HSE run on V_N + 2F defect close to the Al2O3/Al0.25Ga0.75N(0001) interface, 1.5 Å into the Al0.25Ga0.75N from interface 1, the Ga face, (0001), of Al0.25Ga0.75N against Al2O3 (remark: one site in one model; the defect moves or rebonds away from this site; a lower state of another sort isn't counted; includes a wider rearrangement of the stack; not checked against measurements) finished: dissociation energy into 2 free F atoms, Fermi level at the VBM of Al0.25Ga0.75N = 5.10 eV
r²SCAN run on added Mo atom in a-Sc2O3, charge +6, mean over cells' lowest sites (remark: this method missed its lab check; a learned potential made the glass) finished: separation of the molybdenum atom from its closest neighbor = 1.85 Å
LC-ωPBE run on threefold-coordinated Si with two O and one Si neighbours and an unpaired dangling bond, near the SiO2/Si(111) interface, 1.4 Å into the amorphous SiO2 from interface 1, total charge 0, reaction: Si• + HCl → Si-Cl + H (remark: one path at one site in one model; the released atom ends up bonded, not free; an end point may not be fully relaxed; more than one step, with one saddle converged; the path dips below its start; not checked against measurements) finished: forward reaction barrier = 0.35 eV
ωB97M-V/SMD//B3LYP-D4 with no outer waters run on [Pb(C5H7O2)(OH)] species in an aqueous medium, distorted trigonal pyramidal, singlet, ligand bound by 2 carbonyl O; ligand, in any protonation state: acetylacetonate finished: Wiberg bond index between Pb and the ligand's carbonyl O = 0.35, Pb–hydroxido Wiberg BO = 0.58